Computed values

| Crystal | Space group | Theory | Remark | ΔEf [eV per atom] | lab value |
|---|---|---|---|---|---|
| Mg₂P₂Sr | I4/mmm | PET-OMat-S (machine-learned potential) | - | -0.9 | - |
| Mn₃Si | Pm3̄n | DFT (r2SCAN) | doubtful | -0.1 | Mn3Si (Fm-3m): formation enthalpy = -137 kJ/mol (298 K) |
| HgZn7S6Te2 | P3m1 | PET-OMat-S+D3(BJ) (machine-learned potential) | - | -0.6 | - |
| TaZn2Sb | I-4m2 | hybrid DFT (HSE06) | doubtful: it includes the strain energy of another functional's geometry | 0.0 | - |